Computed values

formula & symmetry & system & theory & remark & result \\
\hline
ordered In$_{0.5}$Ga$_{0.5}$Se & R3m & - & optB88-vdW & - & mean electron effective mass 0.07 m_e \\
Si2GeSn & P3m1 & (11-20) surface, 4.1 Å film, hydrogen-capped & PBE & - & electron affinity 3.08 eV \\
In$_{3}$GaP$_{2}$As$_{2}$ & Cm & (010) slab, 10.4 Å thick layer & MS2 & doubtful: it includes the strain energy of another functional's geometry & surface energy 0.64 J/m2 \\
C54-TiSi$_{2}$ & - & (001) slab, 8.5 Å thick layer & vdW-DF-cx & doubtful: it includes the strain energy of another functional's geometry & surface energy 2.28 J/m2 \\
NaLi$_{2}$Bi$_{3}$S$_{6}$ & C2/m & - & PBE & - & bulk modulus 41 GPa \\
PdPtSn$_{8}$ & C222 & (100) slab, 6.4 Å thick layer & r²SCAN & - & work function 4.21 eV \\
SnPtSe4 & P2/m & sheet, 2 layers & PBE+D3(BJ) & - & ionization energy 5.29 eV \\
alpha-CsHF2 & I4/mcm & (100) surface, 15.3 Å film & r²SCAN & - & electron affinity 0.67 eV \\